DFT results

[r²SCAN ΔSCF on r²SCAN+rVV10 geometries] Rh(111) (clean surface), surface Rh atom (bonded to 9 Rh, and to P and Cl of the adsorbate; 0.2 Å above the adsorbate-free surface's top heavy atom) beside reacted PCl3 (split into P (on Rh) and 3 × Cl (on Rh)), surface coverage 1.01 nm⁻² (remark: its lab check passed, but had no case like this; other products may be lower): core-level Rh 3d5/2 binding energy (from the Fermi level, calibrated to one measured line) = 306.98 eV, core-level Rh 3d5/2 binding-energy shift (relative to the substrate's own line) = -0.24 eV, initial-state part of the Rh 3d5/2 shift (relative to the substrate's own line) = -0.36 eV, final-state (screening) part of the Rh 3d5/2 shift (relative to the substrate's own line) = 0.12 eV